First-principles data

α-cristobalite SiO2(101) with 4.9 single silanols per nm², band of the O-H stretch of hydrogen-bonded OH bonded to Hf and Si (one mode per cell) at the reacting site before the step O-HfI3* + H2S → O-HfI2(SH)* + HI (earlier: HfI4 binds at O-H and loses I as HI), 1.6 nm² cell
functional: r2SCAN+rVV10
remark: not checked against measurements
infrared intensity (per cell, field normal to the surface): 2.0 km/mol